1. Ba$_{2}$Au$_{2}$Sn [Immm], (100) plane strained biaxially by +3%: DFT-HSE06 (remark: doubtful) E(ε) − E(0) 9.610 meV per atom
2. Tl$_{2}$Pb$_{2}$S$_{3}$ [C2/m], (001) plane strained biaxially by -2%: DFT-HSE06 theoretical band gap 0.59 eV
3. InYAl$_{4}$ [P$\bar{3}$m1]: vdW-DF3-opt2 N(E) within ~0.4 eV of E$_{F}$ 0.505 states/eV per atom
4. SrMg$_{2}$TeO$_{6}$ [R$\bar{3}$]: GW (G0W0 from HSE06) theoretical band gap 6.24 eV
5. AgInTe$_{2}$ [R3m]: DFT-r2SCAN (remark: doubtful; metallic, and in good metals electrons carry most of the heat; the lattice part leaves out scattering by electrons, so may be too high) lattice thermal conductivity parallel to c (300 K) 0.845 W m⁻¹ K⁻¹; vs lab value: AgInTe2 (chalcopyrite, I-42d): thermal conductivity = 1.55 W/(m K)
6. Mg$_{2}$GeS$_{4}$ [I$\bar{4}$2m]: DFT-HSE06 theoretical direct gap E$_{g}$,dir 4.310 eV
7. cubic antiperovskite Ca$_{3}$GeO, at 4 GPa: BLYP (remark: without LO-TO splitting) highest phonon wavenumber at q = 0 (without LO–TO splitting) 365 cm⁻¹
8. NbRu2 [Immm]: DFT-r2SCAN average volume per atom 15.0 Å^3/atom